First-principles data

Compound & Space group & Theory & Density [g/cc] & Energy above the convex hull of competing phases [meV/atom] & E_coh [eV/atom] \\
\hline
trigonal ordered MgHfTe2I0.5Br1.5 & P3m1 & r2SCAN+rVV10 & 5.90 & 17 & 4.01 \\